Q: What does r2SCAN+rVV10 give for the reaction WCl5 → WCl4* + Cl* (dissociative adsorption) on clean Nb(110) (cell cross-section 1.23 nm² parallel to the surface)?
A: The TS bond length of the W–Cl bond that is cleaved is 2.90 Å and the lower bound on the imaginary frequency of the transition state is 111 cm-1.